DFT results

Q: What does r2SCAN give for the (100) gamma-P3N5 surface?
A: The ionization potential is 7.75 eV.

Task: estimate the r2SCAN result for the (110) chalcopyrite ZnSnAs2 surface (I-42d).
Answer: ionization potential 5.07 eV

Q: What does PBEsol give for the (21-31) Lu3AlO6 surface (R-3)?
A: The ionization potential is 5.03 eV.

Q: What does r2SCAN give for the (010) SrCa(CO3)2 surface (Pmc21)?
A: The ionization potential is 5.94 eV.

Q: What does r2SCAN give for the (110) KSi2N3 surface (Cmc21)?
A: The ionization potential is 3.29 eV.

Task: estimate the r2SCAN result for the (110) surface of Cu2V2O7 (Fdd2).
Answer: ionization potential 7.60 eV

Task: estimate the r2SCAN result for the (11-1) surface of K2NaAlO3 (C2/m).
Answer: ionization potential 3.40 eV

Task: estimate the r2SCAN result for the (11-1) Ta2O3(TeO3)2 surface (P21/c).
Answer: ionization potential 6.05 eV

Q: What does r2SCAN+rVV10 give for the (20-1) SbB3O6 surface (C2)?
A: The ionization potential is 7.82 eV.

Task: estimate the r2SCAN result for the (0001) BaSnO3 surface (R-3).
Answer: ionization potential 2.92 eV
In the lab, BaSnO3 (Pm-3m) shows an ionisation energy of 7.01 eV.

Q: What does r2SCAN give for the (121) olivine-type Ca2SiS4 surface?
A: The ionization potential is 5.58 eV.

Q: What does r2SCAN give for the (111) surface of Mg2NiH4 (C2/c) (no spin)?
A: The ionization potential is 3.86 eV.

Q: What does r2SCAN+rVV10 give for the (010) Rb2Te2 surface (Pbam)?
A: The ionization potential is 3.02 eV.

Task: estimate the r2SCAN result for the (0001) Ca3P2 surface (P-3m1).
Answer: ionization potential 3.02 eV

Q: What does r2SCAN give for the (001) HfSe2S surface (P21/m)?
A: The ionization potential is 5.78 eV.

Task: estimate the r2SCAN result for the (100) surface of MgAl2O4 spinel (Fd-3m).
Answer: ionization potential 6.53 eV